Calculated properties

a-SiO2 slab with 4.1 surface OH per nm², reaction O-H* + Hf(NMe2)4 → O-Hf(NMe2)3* + HNMe2 (Hf(NMe2)4 = tetrakis(dimethylamido)hafnium) at a full inhibitor layer of butyltrihydroxysilane (bound by Si(nBu)(OH)3 + H* → SiC4H11O2* + H2O; 2.8 per nm²), 1.45 nm² cell / ωB97M-V//r²SCAN+rVV10 (remark: not checked against measurements; one patch of a glass that a learned potential made; the separated products may be too high; the slab has a lower form) / reaction energy (from the separated reactants to the separated products): -1.06 eV
ligand dissociation step (cyclo[CCHCHCHCHCH])Ru(CHD)(ad) → cyclo[CCHCHCHCHCH](ad) + Ru(CHD)(ad) on the (10-11) facet of Ru, chd: 1,3-cyclohexadiene / r²SCAN+rVV10//rev-vdW-DF2 (remark: this method puts whole depositions too far uphill) / reaction energy (each species adsorbed separately): -0.26 eV
NO* → N* + O* on Mo(111) / r²SCAN+rVV10//rev-vdW-DF2 (remark: not checked against measurements) / reaction energy (each species adsorbed separately): -2.89 eV
H/Si(110), reaction H* + H* → H2(g) (recombinative desorption) at two top atoms that surface each other across a trough (Ge-H and Ge-H), 1.25 nm² cell / r²SCAN+rVV10 (remark: not checked against measurements) / reaction energy (to the separated products): 1.74 eV / reaction energy (to the adsorbed products, before desorption): 1.72 eV / desorption energy of the gaseous product: 0.02 eV
amorphous Si3N4 with 4.3×10¹⁴ cm⁻² NH2 and 4.3×10¹⁴ cm⁻² NH, reaction [C5H8O2]H* + RuO4 → [C5H8O2]ORuO2(OH)* at a full inhibitor layer of pivalic acid (bound by tBuCOOH + NH2* → C5H9O2* + NH3; 3.4 per nm²), less one molecule per cell,, 1.16 nm² cell / rev-vdW-DF2//r²SCAN+rVV10 (remark: not checked against measurements; its edge-sharing tetrahedra may be unusually reactive; one patch of a glass that a learned potential made; the slab has a lower form) / reaction energy (from the separated reactants to the adsorbed products): -0.96 eV
Si(111) covered by 1 ML H (one per top Si atom), etch step (*Si)GeH3 → *SiH + GeH2(g) (GeH2 leaving), 1.15 nm² cell / r²SCAN+rVV10 (remark: this method missed its lab check on desorption) / reaction energy (to the separated products): 2.29 eV
Cu2O(100) surface bearing 5.6 bridging OH groups per nm², representing the native oxide of copper, reaction Hf(NMe2)4 → Hf(NMe2)3* + NMe2* (Hf(NMe2)4 = tetrakis(dimethylamido)hafnium) at a full inhibitor layer of ethanol (bound by EtOH + OH* → C2H5O* + H2O; 5.6 per nm²), less one molecule per cell,, 1.43 nm² cell / r²SCAN+rVV10 (remark: not checked against measurements; other bonds change too) / reaction energy (from the separated reactants to the adsorbed products): 0.40 eV
reaction Co(tmeda)Cl2* → Co(CH3N(CH2)CH2CH2N(CH3)CH3)Cl2* + H* on Al/Co-terminated CoAl(110), tmeda: tetramethylethylenediamine / r²SCAN+rVV10//rev-vdW-DF2 (remark: this method puts whole depositions too far uphill; the energy of spin polarization is rev-vdW-DF2's; may be off by tenths of an eV, from the treatment of spin; the slab's lower magnetic state isn't used) / reaction energy (each species adsorbed separately): -0.84 eV